monolayer Bi$_{2}$Te$_{3}$ supported on CoSi$_{2}$(111) by r2SCAN+rVV10 with HSE06 band edges (remark: this method failed a lab check: a barrier's change between two contacts, against spectra) → Φ$_{Bn}$ -0.763 eV, Φ$_{Bp}$ 1.201 eV
P4/mmm MnPt(110) on P21/m Bi2In4S9(001) by r2SCAN+rVV10 with HSE06 band edges (remark: this method failed a lab check: a barrier's change between two metals on one substrate) → Φ$_{Bn}$ 0.24 eV